DFT results

formula, symmetry, case, functional, remark, result
Ti₃B₃N, No. 63, "(001) slab, t_film = 7.5 Å", LDA, doubtful: it includes the strain energy of another functional's geometry, surface energy 3.79 J m⁻²
Zn2Si2PSb3, C2, -, PBEsol, doubtful, mean electronic dielectric constant ε∞ 16.24; n∞ (orientational average) 4.030
CaHg₂, No. 191, "(112̄0) slab, t_film = 12.2 Å", r2SCAN, -, calculated energy band gap 0.00 eV
Re₂SSe₂Te, No. 2, "freestanding sheet, layer number N = 1", rev-vdW-DF2, doubtful: it includes the strain energy of another functional's geometry, E_form -0.26 eV atom⁻¹
Ge₂As₂Te₅, No. 164, -, HSEsol, -, calculated largest gap near EF 0.487 eV; calculated energy gap between occupied and unoccupied states 0.487 eV
Sr2BiNbO6, R3, "neutral O vacancy (4-fold site), 30-atom cell, from the pure elements", HSE06, doubtful: it includes the strain energy of another functional's geometry, E_form 4.47 eV
Mg₄Au₃As, No. 166, "(101̄0) slab, t_film = 5.3 Å", PBEsol, -, average DOS within approximately ±0.2 eV of the Fermi level 0.273 states/eV per atom
SnGe₇Se₇Te, No. 25, "neutral Se vacancy defect (site 1 of 5), 32-atom cell, chemical potentials of the pure elements", optPBE-vdW, doubtful: it includes the strain energy of another functional's geometry, E_form 2.55 eV
Ag₂P₂O₇, No. 12, "neutral O vacancy defect (site 2 of 3), supercell size: 33 atoms", r2SCAN, -, mean outward relaxation of the nearest neighbours around the defect 0.379 angstrom; maximum change in position of a host atom 0.396 angstrom
V6Au, R-3, "(10-10) surface, 16.1 Å film", rMS-RPBEl, -, average DOS within approximately ±0.2 eV of the Fermi level 1.057 states/eV per atom
MoPd₄, No. 87, "neutral Mo vacancy defect, 30-atom host supercell, Mo-rich regime", PBEsol, -, E_form 2.39 eV
Ta₂Nb₅, No. 139, -, PBEsol, -, frequency of the lowest Γ-point optical mode (negative values denote imaginary frequencies) 33.51 cm-1
Ga₂Al₃N₃P₂, No. 160, "S replacing P (next to 1 Al and 3 Ga), sublattice concentration 1/8", PBEsol, -, average DOS within approximately ±0.4 eV of the Fermi level 0.104 states/eV per atom
WMo₂Co₂, No. 107, "(110) slab, t_film = 10.9 Å", HSE06, -, magnetic moment 0.54 μ_B/atom
TaW₃S₄Se₄, No. 6, -, GFN1-xTB (tight binding), -, average DOS within approximately ±0.4 eV of the Fermi level 0.347 states/eV per atom
La₂GeBr₂, No. 12, -, rev-vdW-DF2, -, Hill-averaged shear modulus GH 13.81 GPa; Hill-averaged Young's modulus 34.94 GPa; Poisson's ratio from the Hill-averaged bulk and shear moduli 0.265